{"formula": "Ba2Ir2SO3", "sg": "Pm", "xc": "HISS", "density of electronic states g(E) within roughly 0.4 eV on either side of the Fermi level [states/eV per atom]": 0.278}
{"formula": "Rh3Cu", "sg": "P-6m2", "case": "(11-20) surface, 8.0 Å film", "xc": "r²SCAN+SOC", "density of electronic states g(E) within roughly 0.2 eV on either side of the Fermi level [states/eV per atom]": 1.341}
{"formula": "magnesium mercury zinc telluride (Mg2HgZnTe4)", "sg": "P3m1", "case": "(11-20) face, 4.5 Å thick", "xc": "HSEsol", "theoretical lowest direct band-gap energy E_dir [eV]": 3.107}
{"formula": "aluminum oxychloride", "sg": "Pca21", "case": "free-standing 2D crystal, 1L", "xc": "r²SCAN+rVV10", "cleavage energy E_cl [J/m²]": 0.18}
{"formula": "NbNiAs", "sg": "Pnma", "xc": "PBEsol+DMFT", "largest long-lived d-shell local moment in the paramagnetic state [μ_B]": 0.028, "largest instantaneous d-electron local moment [μ_B]": 1.724, "quasiparticle mass enhancement factor m*/m_b": 1.169}
{"formula": "NiGaO3", "case": "(001) film, about 9 Å thick ({0001} on the underlying hexagonal axes), with Al for the outermost Ga", "xc": "DFT-HSE06", "theoretical bandgap [eV]": 2.02}
{"formula": "rubidium potassium zinc phosphide (RbK3ZnP2)", "sg": "R3m", "xc": "PET-MAD-S 1.6 (machine-learned potential)", "polycrystalline shear modulus in the Voigt-Reuss-Hill approximation [GPa]": 7.78, "E_VRH [GPa]": 20.44, "highest Gamma-point phonon wavenumber of the calculated cell [cm⁻¹]": 422.1, "formation energy referenced to the R-3m phases of K4ZnP2 and Rb4ZnP2 [meV/atom]": 3.542, "VRH Poisson's ratio": 0.314, "aggregate compressional wave velocity V_P [km/s]": 3.592}
{"formula": "LaIrZn intermetallic", "sg": "P-6m2", "case": "(11-20) face, 8.6 Å thick", "xc": "PET-OMat-S (machine-learned potential)", "surface energy per unit area [J/m²]": 0.82}
{"formula": "hafnium molybdenum germanide (Hf4MoGe3)", "sg": "I4/mcm", "case": "(101) face, 11.7 Å thick", "xc": "DFT-PBEsol", "surface energy per unit area [J/m²]": 2.06}
{"formula": "yttrium iridium platinum silicide (Y2Ir3PtSi4)", "sg": "P-4m2", "case": "neutral vacant iridium site (4-fold site), 30-atom simulation cell, with respect to the elemental phases", "xc": "DFT-HSE06", "remark": "doubtful: it includes the strain energy of another functional's geometry", "ΔE_f [eV]": 2.48}
{"formula": "HfZrMoZn intermetallic", "sg": "F-43m", "case": "(110) face, 9.3 Å thick", "xc": "DFT-PBEsol", "density of electronic states g(E) within roughly 0.2 eV on either side of the Fermi level [states/eV per atom]": 0.883}
{"formula": "(100) strontium zinc oxide surface", "sg": "Pna21", "case": "9.4 Å thick", "xc": "optPBE-vdW", "ionisation energy [eV]": 3.82}
{"formula": "Rh3In intermetallic", "sg": "Pmmn", "case": "(001) face, 9.5 Å thick", "xc": "DFT-HSE06", "density of electronic states g(E) within roughly 0.2 eV on either side of the Fermi level [states/eV per atom]": 0.637}
{"formula": "TiNbZn6 intermetallic", "sg": "P4/mmm", "xc": "DFT-r2SCAN", "theoretical bandgap [eV]": 0.00}
{"formula": "scandium niobium germanide (Sc9NbGe6)", "sg": "P-6", "case": "small pair separation", "xc": "HSE12s", "remark": "doubtful: it includes the strain energy of another functional's geometry", "binding energy E_b of the defect pair (negative for attraction) [eV]": -0.513}
{"formula": "molybdenum vanadium telluride (Mo3VTe8)", "sg": "Imm2", "xc": "optB88-vdW", "density of electronic states g(E) within roughly 0.4 eV on either side of the Fermi level [states/eV per atom]": 0.399, "near-E_F spin polarization [%]": -8.60, "largest atomic spin magnetic moment [μ_B]": 0.643}
{"formula": "ScPt4Al3 intermetallic", "sg": "R-3m", "xc": "DFT-HSE06", "density of electronic states g(E) within roughly 0.2 eV on either side of the Fermi level [states/eV per atom]": 0.241}
{"formula": "calcium orthostannate", "sg": "Pbam", "case": "gold atom occupying a tin lattice site, substitution level 1/4", "xc": "optB86b-vdW", "total spin moment m_s of the cell [μ_B]": 0.998, "largest atomic spin magnetic moment [μ_B]": 0.329}
{"formula": "geikielite (magnesium titanate)", "sg": "R-3", "case": "palladium atom occupying a titanium lattice site, substitution level 1/8", "xc": "BLYP", "remark": "doubtful: it includes the strain energy of another functional's geometry", "substitution energy E_sub [eV]": 8.96}
{"formula": "palladium gold tin antimonide (Pd3AuSn2Sb6)", "sg": "R-3", "case": "neutral interstitial palladium, cell size N_atoms = 24", "xc": "vdW-DF-cx", "density of electronic states g(E) within roughly 0.4 eV on either side of the Fermi level [states/eV per atom]": 0.420}
{"formula": "Cu2Al3 intermetallic", "sg": "P-3m1", "case": "(11-20) face, 8.2 Å thick", "xc": "DFT (LDA)", "remark": "doubtful", "density of electronic states g(E) within roughly 0.2 eV on either side of the Fermi level [states/eV per atom]": 0.262}
{"formula": "Fe2Co2PtNi3 intermetallic", "sg": "Pmm2", "xc": "DFT-PBEsol", "density of electronic states g(E) within roughly 0.4 eV on either side of the Fermi level [states/eV per atom]": 0.863, "near-E_F spin polarization [%]": -44.59, "largest atomic spin magnetic moment [μ_B]": 2.903}
{"formula": "RhAuGa3 intermetallic", "sg": "C2/m", "case": "(110) face, 13.1 Å thick", "xc": "DFT-HSE06", "density of electronic states g(E) within roughly 0.2 eV on either side of the Fermi level [states/eV per atom]": 0.268}
{"formula": "lanthanum gold bromide (La4AuBr5)", "sg": "C2/m", "case": "(010) face, 6.1 Å thick", "xc": "DFT-PBEsol", "surface energy per unit area [J/m²]": 0.56}
{"formula": "(10-10) In2PSb surface", "sg": "P-3m1", "case": "6.9 Å thick", "xc": "DFT-r2SCAN", "surface energy per unit area [J/m²]": 0.43}
{"formula": "strontium palladium copper boride (SrPd3CuB)", "sg": "P6/mmm", "case": "neutral vacant boron site, cell size N_atoms = 36", "xc": "DFT-HSE06", "density of electronic states g(E) within roughly 0.4 eV on either side of the Fermi level [states/eV per atom]": 0.221}
{"formula": "Cu4Zn8Sn intermetallic", "sg": "C2/m", "case": "neutral antisite tin on the copper sublattice, cell size N_atoms = 26", "xc": "BEEF-vdW", "density of electronic states g(E) within roughly 0.4 eV on either side of the Fermi level [states/eV per atom]": 0.307}
{"formula": "Ni8N", "sg": "Fm-3m", "xc": "DFT-r2SCAN", "density of electronic states g(E) within roughly 0.4 eV on either side of the Fermi level [states/eV per atom]": 1.194, "near-E_F spin polarization [%]": -54.38, "largest atomic spin magnetic moment [μ_B]": 0.821}
{"formula": "NaAg2Cl3", "sg": "I4/mmm", "xc": "PET-OMat-S+D3(BJ) (machine-learned potential)", "polycrystalline shear modulus in the Voigt-Reuss-Hill approximation [GPa]": 11.68, "E_VRH [GPa]": 32.10, "elastic constant C11 [GPa]": 57.25, "elastic constant C12 [GPa]": 39.70, "elastic constant C13 [GPa]": 30.20, "elastic constant C33 [GPa]": 68.89}
{"formula": "cesium cadmium tin telluride (Cs2Cd2SnTe4)", "sg": "C2/m", "case": "(010) face, 9.3 Å thick", "xc": "DFT-HSE06", "ionisation energy [eV]": 4.31}
{"formula": "PdZn8 intermetallic", "sg": "I4/mmm", "case": "silver atom occupying a zinc lattice site (next to 2 Pd and 10 Zn), substitution level 1/24", "xc": "DFT-PBEsol", "substitution energy E_sub [eV]": -0.20}
{"formula": "Fe6Co intermetallic", "sg": "R-3m", "case": "(0001) face, 17.0 Å thick", "xc": "PBEsol+DMFT", "largest long-lived d-shell local moment in the paramagnetic state [μ_B]": 2.614, "largest instantaneous d-electron local moment [μ_B]": 2.805}